Calculated properties

## SrCaNBr in P-3m1
PET-OMat-S (machine-learned potential) results
isotropic shear modulus μ (Hill approximation): 30.86 GPa
Young's modulus (Voigt–Reuss–Hill average): 76.31 GPa
C11: 95.23 GPa
C12: 30.54 GPa
C13: 23.75 GPa
C33: 88.25 GPa

## zinc-blende CdS in F-43m
Stillinger-Weber (force field) results
isotropic shear modulus μ (Hill approximation): 41.66 GPa
Young's modulus (Voigt–Reuss–Hill average): 101.8 GPa
C11: 108.0 GPa
C12: 37.56 GPa
C44: 46.58 GPa
ν_H: 0.222
lab value: CdS (P63mc): Young's modulus = 45 GPa; CdS (hexagonal, P63mc): shear modulus = 15 GPa (polycrystal, 293 K), Poisson's ratio = 0.38 (293 K, polycrystal average from single-crystal data)

## BaAgP in P-6m2
DFT-r2SCAN results
isotropic shear modulus μ (Hill approximation): 33.61 GPa
Young's modulus (Voigt–Reuss–Hill average): 84.02 GPa
C11: 119.2 GPa
C12: 41.32 GPa
C13: 23.91 GPa

## NaLa2TaSO5 in Pc
MACE-MPA-0+D3(BJ) (machine-learned potential) results
isotropic shear modulus μ (Hill approximation): 30.36 GPa
Young's modulus (Voigt–Reuss–Hill average): 78.20 GPa
ω_max(Γ) of the simulation cell: 691.1 cm⁻¹
mixing energy relative to NaLa2TaO6 and NaLa2TaS6 in the P21/c structure: 46.97 meV per atom
ν_H: 0.288
longitudinal wave speed c_L in a polycrystal: 4.095 km/s

## GaMg2Ge in R3m
PET-OMat-S (machine-learned potential) results
isotropic shear modulus μ (Hill approximation): 7.47 GPa
Young's modulus (Voigt–Reuss–Hill average): 21.16 GPa
C11: 63.93 GPa
C12: 36.44 GPa
C13: 34.09 GPa
C33: 48.61 GPa

## K3Cu3P2 in R-3m
DFT-PBEsol results
isotropic shear modulus μ (Hill approximation): 14.03 GPa
Young's modulus (Voigt–Reuss–Hill average): 36.52 GPa
C11: 51.21 GPa
C12: 14.25 GPa
C13: 22.16 GPa

## BaAg2S2 in P-3m1
DFT-PBEsol results
isotropic shear modulus μ (Hill approximation): 20.16 GPa
Young's modulus (Voigt–Reuss–Hill average): 54.58 GPa
C11: 100.7 GPa
C12: 41.21 GPa
C13: 42.87 GPa

## MgCd2S3 in I-4m2
PET-OMAD-S (machine-learned potential) results
isotropic shear modulus μ (Hill approximation): 16.86 GPa
Young's modulus (Voigt–Reuss–Hill average): 46.15 GPa
C11: 87.08 GPa
C12: 37.39 GPa
C13: 51.92 GPa
C33: 69.38 GPa

## Ti2TaSb in P4/mmm
MACE-MPA-0 (machine-learned potential) results
isotropic shear modulus μ (Hill approximation): 48.93 GPa
Young's modulus (Voigt–Reuss–Hill average): 130.9 GPa
C11: 165.3 GPa
C12: 130.8 GPa
C13: 94.31 GPa
C33: 241.3 GPa

## NaKO in R3m
MACE-MPA-0 (machine-learned potential) results
isotropic shear modulus μ (Hill approximation): 16.05 GPa
Young's modulus (Voigt–Reuss–Hill average): 40.74 GPa
C11: 59.73 GPa
C12: 18.77 GPa
C13: 19.38 GPa
C33: 36.86 GPa

## CuAl4InO8 in R3m
SevenNet-0 (machine-learned potential) results
isotropic shear modulus μ (Hill approximation): 74.88 GPa
Young's modulus (Voigt–Reuss–Hill average): 197.7 GPa
C11: 280.1 GPa
C12: 123.9 GPa
C13: 124.6 GPa
C33: 351.2 GPa

## CaLaPd in Cmcm
SevenNet-l3i5 (machine-learned potential) results
isotropic shear modulus μ (Hill approximation): 9.43 GPa
Young's modulus (Voigt–Reuss–Hill average): 25.90 GPa
ν_H: 0.374
longitudinal wave speed c_L in a polycrystal: 3.038 km/s
aggregate shear-wave velocity V_S: 1.364 km/s
Debye temperature from elastic wave velocities: 145.5 K